Crystal	System	Functional	Remark	log10(net TOF / s⁻¹) at 250 °C, without competing reactions	log10(net TOF / s⁻¹) at 400 °C, without competing reactions	log10(net TOF / s⁻¹) at 550 °C, without competing reactions
a-SiO$_{2}$ (4.1 OH/nm²)	reaction MoF6 → MoF5* + F* at a full inhibitor layer of bis(dimethylamino)dimethylsilane (bound by SiMe2(NMe2)2 + H* → SiC4H12N* + C2H7N; 2.1 per nm²), 1.45 nm² cell, gas at 10 Pa	transition-state theory on HSE06-D3(BJ)//r2SCAN+rVV10	not checked against measurements; a product has no bond to the surface, and might desorb; its electronic state is in doubt; one patch of a glass that a learned potential made; the product can fall back, so it assumes a further step that takes 1 s; the slab has a lower form; with estimated vibrations	-14.5	-11.4	-9.5